formula; space group; case; measured; functional; remark; result
GeSiW; C2/m, #12; In substitutional on Ge, substitution level 1/12; -; DFT (PBEsol); -; density of states within about 0.4 eV of the Fermi level 0.223 states/eV per atom
tungsten rhenium boride WRe3B8; Cm, #8; neutral Re vacancy (site 1 of 2), supercell of 24 atoms; -; DFT (PBEsol); -; density of states within about 0.4 eV of the Fermi level 0.299 states/eV per atom
NbTi3O8; Cmmm; N substituting for O (site 2 of 3), 6.25% N; -; optB86b-vdW; -; density of states within about 0.4 eV of the Fermi level 0.410 states/eV per atom
Si3C2; R3m; -; -; PBE+D3(BJ); -; density of states within about 0.4 eV of the Fermi level 0.145 states/eV per atom
intermetallic W2NiCuAl4; P4/mmm, #123; Nb substitutional on W (next to 8 Al and 4 Cu), with 12.5% niobium; -; AM05; -; density of states within about 0.4 eV of the Fermi level 0.772 states/eV per atom
AlAsBN; P1, #1; neutral Al vacancy, supercell of 36 atoms; -; DFT (PBEsol); -; density of states within about 0.4 eV of the Fermi level 0.148 states/eV per atom
cobalt nickel silicide CoNiSi4; R-3m, #166; Mn substitutional on Co, substitution level 1/4; -; SCAN; -; density of states within about 0.4 eV of the Fermi level 0.277 states/eV per atom
covellite CuS; P63/mmc; neutral Cu vacancy (4-fold site), 36-atom cell; -; DFT (PBE); -; density of states within about 0.4 eV of the Fermi level 0.383 states/eV per atom
AsIn3Sb2; P3m1, #156; neutral In vacancy (next to 1 As and 3 Sb), supercell of 24 atoms; -; DFT (PBEsol); doubtful; density of states within about 0.4 eV of the Fermi level 0.342 states/eV per atom
intermetallic TiW; Pm-3m, #221; neutral antisite W on the Ti sublattice, supercell of 32 atoms; -; DFT (r2SCAN); -; density of states within about 0.4 eV of the Fermi level 1.351 states/eV per atom
HfZr4TiN6; Cm; -; -; DFT (r2SCAN); -; density of states within about 0.4 eV of the Fermi level 0.283 states/eV per atom
niobium tungsten sulfide NbWS4; P-6m2, #187; Mo substitutional on W, substitution level 1/4; -; rev-vdW-DF2; -; density of states within about 0.4 eV of the Fermi level 0.364 states/eV per atom
TaW3Se8; P-6m2; neutral Se vacancy (site 2 of 4), 36-atom cell; -; PBE+D3(BJ); -; density of states within about 0.4 eV of the Fermi level 0.221 states/eV per atom
CNb2Sn MAX phase; -; B substitutional on C, substitution level 1/8; -; DFT (PBEsol); -; density of states within about 0.4 eV of the Fermi level 0.486 states/eV per atom
intermetallic Ta3Nb3W2; Pmmm, #47; -; -; optB88-vdW; -; "density of states within about 0.4 eV of the Fermi level 1.107 states/eV per atom; energy of mixing from Ta3W5 and Ta3Nb5 in the Pmmm structure 10.11 meV/atom"
Fe (iron); Fm-3m, #225; -; Fe (γ, Fm-3m): ordered moment 0.7 μB (for Fe, neutron diffraction); DFT-LDA; -; "density of states within about 0.4 eV of the Fermi level 1.622 states/eV per atom; largest spin moment on one atom 0.000 μB"
Zr2Te3Se; -; sheet; -; DFT (PBEsol); -; "density of states within about 0.4 eV of the Fermi level 0.275 states/eV per atom; energy of mixing from ZrSe2 and ZrTe2 as such sheets 0.056 meV/atom"
C3Si8Sn; Cm, #8; -; -; DFT-LDA; -; density of states within about 0.4 eV of the Fermi level 0.152 states/eV per atom
SbScSeTe2; R3m, #160; neutral Te vacancy (next to 3 Sc), -1% biaxial epitaxial strain on (0001) (ordered-phase indexing), 35-atom simulation cell; -; DFT (PBE); doubtful; density of states within about 0.4 eV of the Fermi level 0.274 states/eV per atom
NaIn2; P6/mmm; neutral Na vacancy, 36-atom cell; -; DFT (r2SCAN); -; density of states within about 0.4 eV of the Fermi level 0.386 states/eV per atom
L10 CuNi; P4/mmm; -; -; DFT (r2SCAN); doubtful; density of states within about 0.4 eV of the Fermi level 1.062 states/eV per atom
intermetallic WAl5; P6322, #182; neutral Al vacancy (site 1 of 3), supercell of 48 atoms; -; optB88-vdW; -; density of states within about 0.4 eV of the Fermi level 0.220 states/eV per atom
MoNbSSe3; P3m1, #156; Ta substitutional on Nb (next to 3 S and 3 Se), with 25% tantalum; -; rev-vdW-DF2; -; density of states within about 0.4 eV of the Fermi level 0.369 states/eV per atom
barium titanium tantalum oxide Ba2TiTaO6; Cmmm, #65; F substitutional on O (next to 2 Ti), substitution level 1/18; -; DFT (PBE); -; density of states within about 0.4 eV of the Fermi level 0.250 states/eV per atom